Simulation summary

the loss of one H atom from a ligand of adsorbed Ru(acac)2 yielding Ru(CH3C(O)CHC(CH2)O)(acac)* and H* on Ru(0001) (acac: acetylacetonate) was studied in r2SCAN+rVV10//rev-vdW-DF2 (remark: the same calculation in rev-vdW-DF2 missed its lab check), where its activation barrier from the adsorbed reactant equals 0.16 eV.

the surface reaction SiH3Cl_ads → SiH3_ads + Cl_ads on single-crystal Mo(110) was studied in r2SCAN+rVV10//rev-vdW-DF2 (remark: the same calculation in rev-vdW-DF2 missed its lab check; it probably has a faster way to split; the saddle is mainly another motion than the bond's breaking), where its activation barrier from the adsorbed reactant equals 0.42 eV and its energy of the transition state relative to the gas-phase reactant equals -2.42 eV.

Within r2SCAN+rVV10//rev-vdW-DF2, the surface reaction PF2O_ads → PF2_ads + O_ads on single-crystal Rh(211) (remark: the same calculation in rev-vdW-DF2 missed its lab check; the slab's lower magnetic state isn't used) is found to have an activation barrier from the adsorbed reactant of 0.95 eV.

Within optB88-vdW//rev-vdW-DF2, the reaction SiH2Cl* → SiH2* + Cl* on Ir(111) (remark: the same calculation in rev-vdW-DF2 missed its lab check; further bonds break past the saddle) is found to have an activation barrier from the adsorbed reactant of 0.40 eV.

the surface reaction Ta(NH3)F5(a) → Ta(NH3)F4(a) + F(a) on the N termination of ε-TaN(10-11) was studied in r2SCAN+rVV10//rev-vdW-DF2 (remark: the same calculation in rev-vdW-DF2 missed its lab check), where its activation barrier from the adsorbed reactant equals 0.33 eV.